aqueous [MoO2(C7H5O3)(OH)(H2O)], distorted octahedral, singlet, ligand bound by 1 carboxyl O and 1 phenolic O, protonated at carboxyl O; ligand, in any protonation state: salicylate; B3LYP-D4/C-PCM with no outer waters; bond length from Mo to the ligand's phenolic O 1.955 Å; Mo–O coordination distance for the bound carboxyl group 2.273 Å; Mo–oxo bond length 1.708 Å; Mo–O(hydroxide) bond distance 1.916 Å; bond length R(Mo–OH₂) 2.410 Å